Computed values

Within transition-state theory on r²SCAN+rVV10, a single Rh adatom at a square-microfacet (A-type) step on the Ag(111) surface (remark: this method missed its lab check on barriers; the adatom is metastable, as it's lower once it enters or rearranges the surface; the prefactor is assumed, and may be tenfold off; only a scale, as the barrier is under 3 kT) is found to have an exchange-mediated step-descent rate per path, 250 °C of 1.1e+11 s⁻¹ and an exchange-mediated step-descent rate per path, 400 °C of 2e+11 s⁻¹. Within transition-state theory on r²SCAN+rVV10 with PBEsol's prefactor, a lone Ru adatom at an A step (square microfacet) of Ru(0001), with Ni at every third step-edge site (remark: this method missed its lab check on barriers; the program warned about an electronic state; functionals disagree on its spin; the slab's magnetism may be an artefact; the added element's arrangement is assumed; the prefactor is assumed, and may be tenfold off) is found to have an exchange-mediated step-descent rate per path, 25 °C of 36000 s⁻¹, an exchange-mediated step-descent rate per path, 100 °C of 1.5e+06 s⁻¹, an exchange-mediated step-descent rate per path, 250 °C of 9.9e+07 s⁻¹ and an exchange-mediated step-descent rate per path, 400 °C of 1e+09 s⁻¹. a single Pt adatom at a B step (with a triangular microfacet) of Zr(0001) was studied in transition-state theory on RPBE with PBEsol's prefactor (remark: the same calculation in r2SCAN+rVV10 missed its lab check on barriers; the program warned about an electronic state; the slab's magnetism may be an artefact; the prefactor is assumed, and may be tenfold off), where its exchange-mediated step-descent rate per path, 25 °C equals 6400 s⁻¹, its exchange-mediated step-descent rate per path, 100 °C equals 340000 s⁻¹, its exchange-mediated step-descent rate per path, 250 °C equals 3.1e+07 s⁻¹ and its exchange-mediated step-descent rate per path, 400 °C equals 3.8e+08 s⁻¹. Within transition-state theory on r²SCAN+rVV10 with PBEsol's prefactor, a single Hf adatom at a square-microfacet (A-type) step on the Pt(111) surface (remark: this method missed its lab check on barriers; the adatom is metastable, as it's lower once it enters or rearranges the surface; the slab's magnetism may be an artefact; the prefactor is assumed, and may be tenfold off; only a scale, as the barrier is under 3 kT) is found to have an exchange-mediated step-descent rate per path, 25 °C of 6.8e+11 s⁻¹, an exchange-mediated step-descent rate per path, 100 °C of 8.7e+11 s⁻¹, an exchange-mediated step-descent rate per path, 250 °C of 1.2e+12 s⁻¹ and an exchange-mediated step-descent rate per path, 400 °C of 1.3e+12 s⁻¹.